DFT results

DFT-HSE06 run on ordered Hf0.5Zr0.5O2 (space group Pc, #7), point defect V(O), on the O sublattice with 2 Hf and 2 Zr neighbours, average bond length 2.19 Å, total magnetization 1 μB for q = +1 and 0 μB for q = 0, in a metastable structure at q = +1 (remark: such values missed their lab check) finished: PL FWHM (0 K, electron capture, initial charge +1) = 0.47 eV
DFT-HSE06 run on BN (space group F-43m, #216), H(i)–O(N), energetically preferred configuration in each charge state (remark: the pair may not be bound; not checked against measurements) finished: ΔV_rel (q = +2, EF = EV) = 5.0 Å³, Ω_rel for q = +2 with EF at the conduction-band minimum = 6.1 Å³, minimum dE_f/dε over defect orientations for biaxial tensile strain in the (001) plane, q = +2, EF at the VBM = -211 meV/%, (dE_f/dε_∥)_max over orientations, (001) biaxial strain, tension positive, q = +2, EF = E_VBM = -167 meV/%, dE_f/dε for uniaxial stress ∥ [110] (ε > 0 in tension, q = +2, EF = E_VBM, min. over orientations) = -177 meV/%, max. dE_f/dε over orientations (uniaxial stress ∥ [110], tensile ε > 0, q = +2, EF = E_VBM) = -37 meV/%
rev-vdW-DF2 run on adlayer of IrCp on Ir(111), A = 1.61 nm² (remark: not checked against measurements; at best metastable in rev-vdW-DF2; a forced packing, past saturation; lies above a mixture of thinner and denser layers in rev-vdW-DF2) finished: average formation energy per adsorbed species at 5.0 per square nanometre, referred to solid iridium and the gases CH4 and H2 = 5.90 eV
PBEsol ΔSCF on r2SCAN+rVV10 geometries run on clean (10-10) surface of GaN, surface Ga atom (bonded to 4 N, and to Mo of the adsorbate; 1.2 Å below the adsorbate-free surface's top heavy atom) beside the adsorbed product of the step MoO2Cl2 → MoO2Cl* + Cl*, adsorbate coverage of 1.01 per nm² (remark: its lab check passed, but had no case like this; its calibration, in a metal, may not carry over; the product may have lower forms) finished: Ga 2p3/2 binding energy (referenced to the vacuum level of the adsorbate-free surface, calibrated to one measured line) = 1121.99 eV
LAK + Boltzmann transport with a constant mean free path run on ZrNiGa (space group P-62m, #189), r2SCAN-relaxed structure (remark: the same calculation in r2SCAN missed its lab check; so anisotropic that a polycrystal's value can lie far from the mean; numerically unsure, as it hardly conducts in one direction) finished: Hall carrier density at 295 K from the absolute value of the average Hall coefficient = 0.553 ×10²² cm⁻³
rev-vdW-DF2 run on bulk solid Re(C5H5)(CO)3, hypothetical P21/c molecular crystal with 4 formula units in the primitive cell, packing taken from the Mn analog (remark: this method missed its lab check on differences between like compounds; this functional's sublimation energies depend on the pseudopotentials) finished: static sublimation energy without vibrational contributions = 90.7 kJ mol⁻¹, enthalpy of sublimation at 298 K = 84.2 kJ mol⁻¹, static sublimation energy without molecular relaxation = 91.2 kJ mol⁻¹, ΔE_intra (crystal conformation → relaxed gas-phase conformation) = -0.6 kJ mol⁻¹
DD-PBE0 run on O-O dimer formed by self-trapped holes (peroxide, defect charge +2) in an amorphous oxide with cation ratio In:Ga:Zn = 5:1:3, within a few Å of an O site at EV, original bond distances 1.89 Å (Zn–O) and 2.07/2.24/2.24 Å (In–O) (remark: a learned potential made the glass; not checked against measurements, and a related check on crystals missed; one site in one model) finished: trap depth Ec − Et (0/2+) = 1.60 eV, trap level Et − Ev (0/2+) = 1.06 eV
PBE0-D3(BJ) on r2SCAN+rVV10 geometries run on densified a-SiO2, one HF molecule, at one cell's limiting aperture, a ring window of 10 Si and 10 O atoms, centered 1.9 Å from the closest atom of the undeformed glass, nearest contact H–O 1.55 Å (remark: not checked against measurements; the glass is a bond-switching model; a lower path may be missing) finished: overall permeation barrier along the optimal minimum-energy path (MEP) through the glass, referenced to the isolated gas species = 0.69 eV, migration energy Em (deepest site to the peak of the lowest-barrier path across the glass) = 0.99 eV
ωB97M-V//ωB97X-D3(BJ) run on gas-phase dissociation iPr-fmd⁻ → (CH3)2CHNCHNC(CH3)2 + H⁻, parent molecule: the neutral radical of the N,N'-diisopropylformamidinato ligand (remark: not checked against measurements) finished: reaction energy for dissociation at 0 K = 2.62 eV
r2SCAN+rVV10 run on GaMe3 adsorbed on bare Co(0001), coverage 1.19 per nm², intact (remark: at best metastable, as a reacted form is lower in r2SCAN+rVV10) finished: shortest bond length between an Ga atom of the adsorbate and an Co atom of the surface = 2.57 Å, shortest bond length between an C atom of the adsorbate and an Co atom of the surface = 2.34 Å, largest Ga-C bond length change upon adsorption = 0.112 Å, largest C-H bond length change upon adsorption = 0.025 Å
DFT-HSE06 run on alpha-Al2O3 (space group R-3c, #167), point defect N(i), charge +2, spin 1/2, about C1 symmetry, nucleus: O with 1 N at 1.37 Å and 3 Al at 1.97 to 2.15 Å, 1.37 Å from the atom with the most spin (remark: a lower, rearranged state exists) finished: isotropic part of the ¹⁷O hyperfine tensor = -10.9 MHz, anisotropic ¹⁷O hyperfine coupling constant b (A∥ = a + 2b) = -15.6 MHz, ¹⁷O quadrupole coupling constant = -12.5 MHz, asymmetry parameter η = 0.20, atomic spin population (Voronoi partitioning) = 0.073 electrons, spin-up minus spin-down s occupation in the atom's PAW sphere = 0.001 electrons
RPBE on r2SCAN geometries run on interstitially incorporated In in amorphous TiN, initially placed in the largest voids and relaxed, averaged over sites (remark: the same calculation in r2SCAN missed its lab check; a learned potential made the glass; other atoms move most in some hops; the glass settled further at some sites; single hops understate the barrier to diffusion) finished: Em of the easiest single hop = 2.54 eV, dissolution energy at the saddle point of the lowest-barrier hop, relative to bulk In = 4.12 eV
transition-state theory on PBEsol run on single Cu adatom on a pseudomorphic Cu monolayer on Ta(110) (remark: not checked against measurements; the adatom is metastable, as it's lower once it enters or rearranges the surface; the adatom is partly embedded, or the surface buckles under it; the added element's arrangement is assumed; the prefactor is assumed, and may be tenfold off) finished: hop frequency per pathway in the easiest direction at 25 °C = 8.9e+10 s⁻¹, hop frequency per pathway in the easiest direction at 100 °C = 2.6e+11 s⁻¹
DFT-r2SCAN run on amorphous InGaZnO4 quenched at 270 K/ps, interstitial H (charge +1) (remark: not checked against measurements; a learned potential made the glass; without the cell's charged background, about 0.2 eV higher per unit of positive charge; with the core hole its sign may differ; some sites include a lasting rearrangement of the glass) finished: site-averaged initial-state chemical shift of the O 1s binding energy (mean for O up to 4 Å from the defect, OH groups excluded, relative to their own defect-free values, 32 defect sites) = 0.10 eV, initial-state O 1s core-level shift (CLS) in binding energy, averaged over non-OH O within a 4 Å radius of the defect versus the same atoms in the pristine host, lowest among 32 defect sites = -0.10 eV, highest of 32 per-site averages of the initial-state O 1s XPS binding energy shift for non-hydroxyl oxygen within 4 Å of the defect, with respect to the same atoms in its absence = 0.26 eV
a collision-limit estimate on ωB97M-V//PBE0-D3(BJ) run on gas-phase reaction Fe(C6H6)(C4H6) → Fe(C4H6) + C6H6, C4H6: butadiene (remark: not checked against measurements; unsure, as CCSD(T) disagrees) finished: log10 of the upper-bound first-order rate constant (s⁻¹) in the high-pressure limit at 200 °C = 2.0, log10 of the upper-bound first-order rate constant (s⁻¹) in the high-pressure limit at 300 °C = 5.2, log10 of the upper-bound first-order rate constant (s⁻¹) in the high-pressure limit at 400 °C = 7.4
HISS run on Ga vacancy near the interface of Al2O3 on GaN(0001), GaN side of interface 1, the Ga-face (0001) of GaN facing Al2O3, 6.1 Å in, 4 N neighbours (remark: one site in one model; a broken-symmetry spin state; the same calculation in HSE06 missed its lab check) finished: U_eff = E(q+1) + E(q−1) − 2E(q) at q = 0 = 0.23 eV
r2SCAN+rVV10 run on 5-atom rhodium cluster supported on bare β-Mo2N(001), minimum-energy configuration found, non-reacted with the surface (remark: this method missed its lab check; rests on an intact structure that is metastable against reacting with the surface; the slab's magnetism may be an artefact) finished: ΔE of fission into supported clusters of size 3 and 2 = 1.30 eV
r2SCAN+rVV10 run on non-crystalline Ga2O3, one He atom, transition-state structure in the ring of 5 Ga and 5 O forming one cell's limiting constriction, whose centre lies 1.52 Å from the nearest atom of the undistorted network, shortest contact 1.98 Å from guest He to host O (remark: a learned potential made the glass) finished: largest harmonic wavenumber of the guest species with the host immobilized = 870 cm-1, 2nd highest harmonic frequency of the guest (host atoms fixed) = 410 cm-1
r2SCAN+rVV10 run on clean tungsten (110) surface, reaction MoO2Cl2 → MoO2Cl* + Cl* at a full inhibitor layer of dichlorodimethylsilane (bound by SiMe2Cl2 → SiC2H6* + 2 Cl*; 2.0 per nm²), supercell area of 1.48 nm² (remark: not checked against measurements; the inhibitors move aside, over an unknown barrier) finished: transition-state energy relative to the separated reactants = -3.08 eV, ΔE‡ (from the adsorbed state) = 0.04 eV, ΔE, separated reactants → adsorbed products = -3.83 eV
DFT-r2SCAN run on 2H-MoS2 (space group P63/mmc, #194), point defect C(S), 2H stacking, cell parameters taken from experiment, defect charge -2 finished: mean Bader charge per atom for 3 Mo atoms lying 2.0 Å from the defect center = 1.31 e, Bader atomic charge at a single S site (distance to defect centre: 2.8 Å) = -0.65 e, mean Bader charge per atom for 6 S atoms lying 3.2 Å from the defect center = -0.67 e, mean Bader charge per atom for 3 Mo atoms lying 3.8 Å from the defect center = 1.25 e, mean Bader charge per atom for 2 S atoms lying 4.0 Å from the defect center = -0.62 e
ωB97M-V//ωB97X-D3(BJ) run on gaseous CoS, name: cobalt monosulfide (remark: the doublet is spin-contaminated, so the true gap may differ much) finished: electronic energy of the doublet relative to the quartet = 0.44 eV
PBE0-D3(BJ)//ωB97X-D3(BJ) run on the gas-phase dissociative ionization e⁻ + Hf(OMe)4(CO) → Hf(OMe)3(CO) + OCH3⁺ (rearranged) + 2 e⁻ (remark: not checked against measurements) finished: thermochemical threshold at 0 K = 11.46 eV
RPBE//rev-vdW-DF2 run on CHCHNH on the Si-terminated (111) surface of NiSi2 (remark: the same calculation in rev-vdW-DF2 missed its lab check) finished: E_form (ref. CH4(g), NH3(g), H2(g)) = 2.82 eV
rev-vdW-DF2 run on elementary step MoO(OH)F2* + * → MoO2F2* + H* on Mo(110) (remark: this method missed its lab check) finished: activation energy from the adsorbed reactant = 0.75 eV